NpAuHg (space group #194) was studied in r²SCAN, where its volumetric mass density equals 15.29 g cm⁻³, its E_hull (compound itself excluded from the hull) equals -39 meV/atom, its E_coh equals 3.25 eV/atom and its N(EF) equals 0.50 per eV per atom.

Mn2VF6 (space group P42/mnm) was studied in r²SCAN, where its largest atomic magnetic moment equals 4.23 μB, its magnetic polarization J equals 0.00 T and its FM stabilisation energy against the most favourable competing order equals -21.3 meV per magnetic atom.

LiFeAs (space group #129) was studied in r2SCAN+rVV10, where its net spin moment equals 0.00 μB per atom.

Within r²SCAN, FeBe5 (space group #164) is found to have a bulk modulus of 133 GPa.

K3PtAuC4 (space group P63mc) was studied in r²SCAN, where its E_f equals -0.01 eV/atom.

Within GGA-PBE, V3ReB4 (space group Pmm2) is found to have a volumetric mass density of 8.53 g cm⁻³, an E_coh of 6.85 eV/atom and a N(EF) of 0.47 per eV per atom.

Within HSE06+D3, BaPbI2Cl2 (space group #115) is found to have an E_f of -1.67 eV/atom.

Within r²SCAN, Li4HgS3 (space group #12) is found to have a bulk modulus of 19 GPa.